[r²SCAN+U and HSE06] monoclinic F5 Ga1 Mn1 (space group C2/c, No. 15): ε∞ = 2.17, ionic contribution to the dielectric constant = 6.26, real part of the refractive index = 1.47, birefringence magnitude = 0.012, sub-gap reflectivity R = 0.036, optical polarizability = 5.97 Å³ per formula unit
[r²SCAN+U and HSE06] orthorhombic Ba2 Fe4 O11 Sm2 (space group Cmmm, No. 65): ε∞ = 5.11, ionic contribution to the dielectric constant = 27.4, real part of the refractive index = 2.26, birefringence magnitude = 0.050, sub-gap reflectivity R = 0.149, optical polarizability = 33.1 Å³ per formula unit
[HSE] trigonal Mg1 Mn1 O6 Te1 (space group P312, No. 149): ε∞ = 4.28, real part of the refractive index = 2.07, birefringence magnitude = 0.395, sub-gap reflectivity R = 0.121, optical polarizability = 12.1 Å³ per formula unit
[r²SCAN] orthorhombic Ag1 Nb3 O8 (space group Ibam, No. 72): ε∞ = 6.49, ionic contribution to the dielectric constant = 46.6, real part of the refractive index = 2.55, birefringence magnitude = 0.105, sub-gap reflectivity R = 0.190, optical polarizability = 20.8 Å³ per formula unit
[HSE] monoclinic potassium hexachloromolybdate(IV) (space group C2/m, No. 12): ε∞ = 3.19, real part of the refractive index = 1.79, birefringence magnitude = 0.039, sub-gap reflectivity R = 0.080, optical polarizability = 23.6 Å³ per formula unit
[HSE] GeS2 (space group P42/nmc): ε∞ = 5.40, real part of the refractive index = 2.32, birefringence magnitude = 0.235, sub-gap reflectivity R = 0.159, optical polarizability = 9.44 Å³ per formula unit; vs experiment: GeS2 (amorphous): refractive index 2.1635 (at 532 nm)
[r²SCAN and r²SCAN+rVV10] rhombohedral S1 Se3 Sr4 (space group R-3m, No. 166): ε∞ = 4.62, ionic contribution to the dielectric constant = 5.56, real part of the refractive index = 2.15, birefringence magnitude = 0.003, sub-gap reflectivity R = 0.133, optical polarizability = 30.9 Å³ per formula unit
[HSE] monoclinic Ag2 Al2 S3 Te1 (space group C2, No. 5): ε∞ = 5.61, real part of the refractive index = 2.37, birefringence magnitude = 0.082, sub-gap reflectivity R = 0.165, optical polarizability = 27.0 Å³ per formula unit